Simulation summary

crystal, symmetry, case, theory, remark, result, measured
Dy4Sn3O12, "P-1, no. 2", -, DFT-HSE06, 4f levels left out, calculated band gap 4.4 eV, -
galena (PbS), Fm-3m, -, "a learned potential, on slabs that it relaxed and DFT didn't", -, "Wulff-averaged surface energy from slabs optimized by a machine learning interatomic potential without DFT relaxation 0.42 J/m²; Wulff area fraction of the main facet family from slabs relaxed with a machine-learning potential but not with DFT 56 %; Wulff shape flatness (MLIP-relaxed slabs, no DFT relaxation) 1; elongation of the Wulff construction from slabs optimized with a machine learning interatomic potential but not with DFT 1; Wulff shape sphericity (MLIP-relaxed slabs, no DFT relaxation) 0.95", -
ErMgAu, P-62m, (10-10) surface, DFT-r2SCAN, -, surface formation energy 1.2 J/m², -
HfAs2O7, "C2, no. 5", He_{i} defect, DFT-r2SCAN, -, Δμ_tot of the cell upon incorporation of a single He atom 0.00 μB, -
KTlBa5Nb8O26, "P2, no. 3", -, DFT-r2SCAN, -, net magnetization 0.0 μB/atom, -
Zn7PtTa16O48, C2/m, (100) surface, DFT-r2SCAN, -, surface formation energy 1.2 J/m², -
Ta10As3Se2, "Cmme, no. 67", -, DFT-r2SCAN, -, ΔEf -0.5 eV/atom, -
RaBa3SrO(O2)4, "I4mm, no. 107", -, DFT-r2SCAN, -, ρ_calc 6.03 g/cc; decomposition energy ΔEd (compound minus competing phases) 26 meV/atom; atomisation energy per atom 4.66 eV/atom, -
PbSc2O4, "Pnma, no. 62", -, DD-r2SCANH with spin-orbit coupling, -, difference between the lowest direct and fundamental band gaps (E_dir − Eg) in DD-r2SCANH 0.31 eV, -
OsSi23O48, C2/m, -, r2SCAN0, -, ρ_calc 4.77 g/cc; decomposition energy ΔEd (compound minus competing phases) 146 meV/atom, -
NaTi5O4 (0001) surface, "R-3m, no. 166", -, r2SCAN+rVV10, -, WF 3.0 eV, -
Tl2Ga2SiSe6, "I4/mcm, no. 140", -, r2SCAN+rVV10, -, surface energy weighted by Wulff facet area fractions 0.33 J/m²; Wulff area ratio A_{hkl}/A_total for the dominant form 33 %; flatness of the crystal's equilibrium form 1; elongation of the equilibrium crystal habit 2.62; equilibrium crystal shape (ECS) sphericity Ψ 0.85; 5 nm particle formation energy -0.564 eV/atom, -
Li2CdSiS4 (010) surface, "Pmn21, no. 31", -, DFT-r2SCAN, -, ionization potential (IP) 6.2 eV, -
Rb2AgVSe4 (001) surface, "Fddd, no. 70", -, r2SCAN+rVV10, -, surface formation energy 0.2 J/m², -
CdBe2Se3 (010) surface, "Cmc21, no. 36", -, DFT-r2SCAN, -, surface formation energy 0.4 J/m², -
CaF2-type NiSi2 (110) surface, -, no spin, DFT-PBEsol, -, surface formation energy 1.3 J/m², -
LiZn2Ta2F15, R-3c, -, DFT-r2SCAN, -, net magnetization 0.0 μB/atom, -
Ir7Zn4As6, Im-3m, -, DFT-r2SCAN, -, atomic volume 15 Å3/atom, -
SnSbSe2S2, "P-3m1, no. 164", -, r2SCAN+rVV10, -, ΔEf -0.3 eV/atom, -
wurtzite InP, "P63mc, no. 186", -, r2SCAN+rVV10, -, net magnetization 0.0 μB/atom, -
Sr4SmAsS4, "I4/m, no. 87", -, the free ion's multiplets, -, "μ_eff (free f ion, 300 K) 1.6 μB", -
Cs2RbYH6, Fm-3m, -, DFT-r2SCAN, -, elastic shear modulus 11 GPa; Young's modulus of elasticity 26 GPa, -
BaTi30Mo6N39, "P-31m, no. 162", -, DFT-r2SCAN, -, ΔEf -1.6 eV/atom, -
Sr3(BO3)P, "P63/mmc, no. 194", N_{O} defect, "r2SCAN, against HSE06's band edges", -, "EA − EV of the dopant 1.01 eV; trap depth of the deepest defect level, relative to the nearest band edge 1.01 eV", -
CaFe4O7, P-3, -, r2SCAN+U, -, ρ_calc 4.52 g/cc; decomposition energy ΔEd (compound minus competing phases) 26 meV/atom, CaFe4O7 (hexagonal R-3c): density 4.6 g/cm³ (stabilised by up to 2 mol% Me2O3 or MeO2)
alpha-Zn2V2O7, -, -, DFT-r2SCAN, -, elastic shear modulus 32 GPa; Young's modulus of elasticity 82 GPa, -
AgMn2InTe4, "I-42m, no. 121", -, r2SCAN+rVV10, -, calculated band gap 1.5 eV, -
Nb5S8, "C2/m, no. 12", -, r2SCAN+rVV10, the magnetic order is undecided, net magnetization 0.0 μB/atom, -
TeO2, "P21/c, no. 14", -, DFT-r2SCAN, -, elastic shear modulus 20 GPa; Young's modulus of elasticity 48 GPa, "TeO2 (P41212): Young's modulus 45 GPa; TeO2 (paratellurite, P41212): shear modulus 19 GPa (298 K, isotropic average)"
xenotime-type ScAsO4, -, -, evGW0 from r2SCAN, -, minimum direct band gap (evGW0) 7.30 eV, -
Sr8Hf2TiGe5O24, I41/amd, -, DFT-r2SCAN, -, ΔEf -2.9 eV/atom, -
LuPuO4, R-3m, -, DFT-r2SCAN, -, atomic volume 12 Å3/atom, -